We ran DD-r²SCANH on K2SnSeTe (P21/m) and found that its calculated width of the largest electronic gap close to EF is 1.652 eV and its calculated E_gap (HOMO-LUMO) is 1.652 eV.
We ran r2SCAN on Sc at the Zr position (Sc_Zr) in MgZrRhIn (F-43m) (1 in 16) and found that its calculated width of the largest electronic gap close to EF is 0.527 eV and its calculated E_gap (HOMO-LUMO) is 0.000 eV.